Simulation summary

O10 Te1 Ti2 U1 in C2/c; r2SCAN; optical dielectric constant: 4.82; frequency of the lowest-lying optic mode at the zone centre: 68 1/cm; top of the phonon spectrum at Γ with the LO–TO correction applied: 1008 1/cm; average polar-mode frequency ⟨ω⟩: 146 1/cm
Heusler MgNi$_{2}$Sn; PBEsol; electron-phonon-coupling-weighted log-average phonon energy: 12.9 meV; λ⟨ω²⟩: 76 meV²
ordered MnSe$_{0.5}$S$_{0.5}$ in R-3m; r2SCAN; net magnetization: 0.00 Bohr magnetons per atom
ScBi (scandium bismuthide) in P6$_{3}$/mmc; PBEsol; resistivity of a square wire of width 8 nm at 300 K: 53.3 micro-ohm cm
As1 Pd1 in Fm-3m; PBEsol; net magnetization: 0.00 Bohr magnetons per atom
K2PdH3 in Immm; r2SCAN; ΔE$_{f}$: -0.29 eV per atom
Bi1 Cd2 Ho1 O6 in R3; r2SCAN; crystallographic density D$_{x}$: 8.34 g cm⁻³; E$_{hull}$ (compound itself excluded from the hull): -1 meV/atom
Ca1 Cd1 Cu2 Zn2 in Cmmm; r2SCAN; calculated energy band gap: 0.00 eV